DFT results

When Mg on Hf's site in monoclinic HfO2 in P21/c (charge -1, spin 1/2, about C1 symmetry, nucleus: O with 2 Hf at 1.98 to 2.00 Å and 1 Mg at 2.13 Å, 2.77 Å from the atom with the most spin) is calculated with HSE06 hybrid DFT (remark: this charge is never the stable one), the principal component of A(¹⁷O) with the smallest absolute value is 0.83 MHz, the intermediate-magnitude principal value of the ¹⁷O hyperfine tensor is 0.94 MHz, the largest-magnitude principal value of the ¹⁷O hyperfine tensor is -11.2 MHz and the A_iso^core(¹⁷O) is 3.14 MHz.
When an Al-for-Si substitution adjacent to a B-for-Si substitution in alpha-quartz silica in P3221 (charge -1, spin 1/2, about C1 symmetry, nucleus: O with 1 B at 1.53 Å and 1 Al at 1.84 Å, with the most spin) is calculated with HSE06 hybrid DFT (remark: HSE06, which gave the structure, may spread the hole too far), the principal component of A(¹⁷O) with the smallest absolute value is 75.5 MHz, the intermediate-magnitude principal value of the ¹⁷O hyperfine tensor is 76.4 MHz, the largest-magnitude principal value of the ¹⁷O hyperfine tensor is -310 MHz and the A_iso^core(¹⁷O) is 108 MHz.